DFT results

With HISS, we obtain for the (100) surface of VAu [P2<sub>1</sub>/m, monoclinic] (5.5 Å film) a calculated band-gap energy of 0.00 eV.